We ran ωB97X-D3(BJ) on gaseous MoCl4(OH)⁺ (singlet, cation of: tetrachloro(hydroxo)molybdenum) and found that its widest Cl–Mo–O angle is 164 deg.